DFT results

When an O atom (bonded to 2 In and 1 Ga at 1.84 to 2.11 Å) in a-InGaZnO₄ at a low density of 5.24 g/cm³ (sample 5, generated by quenching, no defect introduced) is calculated with HSE06 on r²SCAN geometries (remark: such values missed their lab check; a learned potential made the glass), the ¹⁷O C_Q is 5.09 MHz.
We ran HSE06 on r²SCAN geometries on an O atom (bonded to 3 In and 1 Zn; 2.95 Å from the defect) at interstitial H (charge -1; as H on metal; nearest metals In at 1.8 Å, Zn at 2.3 Å, In at 2.8 Å, Zn at 3.0 Å and Zn at 3.1 Å) in non-crystalline In–Ga–Zn oxide with [In]:[Ga]:[Zn] = 4:2:3 (remark: such values missed their lab check; a learned potential made the glass; usually not the lowest form at this charge) and found that its ¹⁷O C_Q is -2.49 MHz.
We ran HSE06 on r²SCAN geometries on an O atom (bonded to 4 In; to 3 In without the defect; 2.59 Å from the defect) at interstitial H (charge -1; as H on metal; nearest metals In at 1.8 Å, In at 2.0 Å, Ga at 2.8 Å, In at 3.1 Å and Zn at 3.2 Å) in non-crystalline In–Ga–Zn oxide with [In]:[Ga]:[Zn] = 2:2:1 (remark: such values missed their lab check; a learned potential made the glass; usually not the lowest form at this charge) and found that its ¹⁷O C_Q is 2.26 MHz.
We ran r²SCAN on an O atom (bonded to 4 Zn; 3.03 Å from the defect) at an O vacancy (charge +2; the missing O was bonded to 4 Zn; nearest metals Zn at 2.4 Å, Zn at 2.5 Å, Zn at 2.5 Å, Zn at 2.7 Å and Zn at 3.6 Å) in amorphous gallium-zinc oxide (1:5 Ga:Zn) (remark: such values missed their lab check; a learned potential made the glass) and found that its ¹⁷O C_Q is 3.04 MHz and its η (EFG) is 0.31.
We ran r²SCAN on an O atom (bonded to 2 In and 2 Ga; 3.63 Å from the defect) at interstitial H (charge +1; as a hydroxyl; nearest metals Ga at 2.4 Å, Ga at 2.5 Å, In at 2.5 Å, In at 2.6 Å and Ga at 3.1 Å) in amorphous indium-gallium oxide (1:1 In:Ga) (remark: such values missed their lab check; a learned potential made the glass) and found that its ¹⁷O C_Q is 1.45 MHz and its η (EFG) is 0.73.
When an O atom (bonded to 4 Zn; 3.04 Å from the defect) at an O vacancy (charge +2; the missing O was bonded to 2 In and 1 Zn; nearest metals In at 2.3 Å, Zn at 2.3 Å, In at 2.7 Å, Zn at 2.8 Å and Zn at 2.9 Å) in amorphous indium-zinc oxide (1:3 In:Zn) is calculated with LAK on r²SCAN geometries (remark: such values missed their lab check; a learned potential made the glass; the sign means little, as η is near 1), the ¹⁷O C_Q is 3.00 MHz.
When an O atom (of a hydroxyl; neighbours Ga at 1.86 Å (which has 4 O), Ga at 1.96 Å (5 O); H at 0.994 Å; 0.99 Å from the defect) at interstitial H (charge +1; as a hydroxyl; nearest metals Ga at 2.4 Å, Ga at 2.5 Å, Ga at 2.6 Å, Ga at 2.7 Å and Ga at 3.2 Å) in amorphous-phase Ga₂O₃ is calculated with r²SCAN (remark: such values missed their lab check; a learned potential made the glass), the ¹⁷O C_Q is 6.27 MHz and the η (EFG) is 0.64.
When an O atom (bonded to 2 In and 2 Ga; 3.77 Å from the defect) at interstitial H (charge +1; as a hydroxyl; nearest metals Ga at 2.5 Å, Ga at 2.6 Å, Ga at 2.6 Å, In at 2.8 Å and In at 2.9 Å) in amorphous indium-gallium oxide (2:1 In:Ga) is calculated with LAK on r²SCAN geometries (remark: such values missed their lab check; a learned potential made the glass), the ¹⁷O C_Q is -1.69 MHz.
We ran r²SCAN on an O atom (bonded to 2 In and 1 Zn at 1.90 to 2.11 Å) in non-crystalline In–Ga–Zn oxide with [In]:[Ga]:[Zn] = 1:3:6 (sample 3, generated by quenching, no defect introduced) (remark: such values missed their lab check; a learned potential made the glass) and found that its ¹⁷O C_Q is 5.98 MHz and its η (EFG) is 0.52.
We ran LAK on r²SCAN geometries on an O atom (bonded to 2 In and 2 Ga; 3.67 Å from the defect) at an O vacancy (charge 0; the missing O was bonded to 4 In; nearest metals In at 1.6 Å, In at 2.0 Å, In at 2.2 Å, In at 2.6 Å and Ga at 3.7 Å) in amorphous In-Ga-Zn oxide (In:Ga:Zn = 4:1:1) (remark: such values missed their lab check; a learned potential made the glass; it may ionize in a larger cell; the sign means little, as η is near 1) and found that its ¹⁷O C_Q is -2.73 MHz.
We ran HSE06 on r²SCAN geometries on an O atom (bonded to 3 In and 1 Zn; 3.47 Å from the defect) at interstitial H (charge +1; as a hydroxyl; nearest metals Zn at 2.4 Å, In at 2.7 Å, In at 2.9 Å, In at 2.9 Å and In at 2.9 Å) in non-crystalline In–Ga–Zn oxide with [In]:[Ga]:[Zn] = 5:1:3 (remark: such values missed their lab check; a learned potential made the glass; includes a lasting rearrangement of the glass) and found that its ¹⁷O C_Q is -2.54 MHz.
When an O atom (bonded to 1 In, 1 Ga and 1 Zn at 1.83 to 2.22 Å) in amorphous In-Ga-Zn oxide (In:Ga:Zn = 1:1:4) (defect-free, quenched sample 4) is calculated with r²SCAN (remark: such values missed their lab check; a learned potential made the glass), the ¹⁷O C_Q is 4.88 MHz and the η (EFG) is 0.27.
We ran r²SCAN on an O atom (bonded to 1 In and 3 Zn at 1.93 to 2.07 Å) in amorphous indium-zinc oxide (2:1 In:Zn) (sample 2, generated by quenching, no defect introduced) (remark: such values missed their lab check; a learned potential made the glass) and found that its ¹⁷O C_Q is 2.61 MHz and its η (EFG) is 0.79.
We ran HSE06 on r²SCAN geometries on an O atom (bonded to 3 Ga at 1.85 to 2.03 Å) in non-crystalline In–Ga–Zn oxide with [In]:[Ga]:[Zn] = 1:2:1 (sample 1, generated by quenching, no defect introduced) (remark: such values missed their lab check; a learned potential made the glass) and found that its ¹⁷O C_Q is 5.26 MHz.
When an O atom (bonded to 1 In, 1 Ga and 2 Zn at 1.87 to 2.13 Å) in amorphous In-Ga-Zn oxide (In:Ga:Zn = 2:1:1) (defect-free, quenched sample 6) is calculated with r²SCAN with semicore states (remark: such values missed their lab check; a learned potential made the glass), the ¹⁷O C_Q is 2.57 MHz.
When an O atom (bonded to 3 In; to 4 In without the defect; 2.53 Å from the defect) at an O vacancy holding one H (charge -1; as H on metal; the missing O was bonded to 3 In and 1 Ga; nearest metals Ga at 1.6 Å, In at 2.3 Å, In at 2.6 Å, In at 3.0 Å and In at 3.6 Å) in amorphous indium-gallium oxide (3:1 In:Ga) is calculated with r²SCAN (remark: such values missed their lab check; a learned potential made the glass; it may ionize in a larger cell; metals trap two of the electrons, and in HSE06 such forms are almost never as stable as charge +1), the ¹⁷O C_Q is 4.05 MHz and the η (EFG) is 0.58.